With PBE, we obtain for TaMo3N4 [R-3m] (at 6 GPa) a relative volume change of -1.776 %.
With PBE, we obtain for In2PAs [Cm] (-2% uniaxial strain along [100]) an a of 21.86 Å, a unit-cell parameter b of 4.330 Å, a unit cell dimension c of 7.418 Å, a density ρ of 5.019 g/cm³, an average distance from each atom to its closest neighbor of 2.601 Å and a smallest first-neighbour distance of phosphorus of 2.568 Å.
Calculations on K2Na2OCl2 [I4/mmm] with r2SCAN (remark: doubtful: it includes the strain energy of another functional's geometry) yield a ΔHf of -1.7 eV atom⁻¹.
With GFN1-xTB (tight binding), we obtain for CuAu-ordered Ga0.5Al0.5As a minimum optical phonon frequency ω_min at the Γ point (imaginary modes negative) of 56.58 1/cm.
Calculations on CdSiSe2 [P-6m2] with LDA yield a mean atomic volume of 24 A^3/atom.
With PBE+D3, we obtain for cubic BaF2 [Fm-3m] a computed energy gap of 6.7 eV. As measured, it has a band gap of 11.0 eV (cubic fluorite).
With PBEsol, we obtain for Mg4ZnCdO6 [Pm] (remark: doubtful) an orientationally averaged effective hole mass (harmonic average) of 1.607 m0.
With LDA, we obtain for a freestanding sheet of tin(II) oxide (SnO) (isotropic in-plane strain of +4%) a conduction band minimum below the vacuum level of 3.1 eV.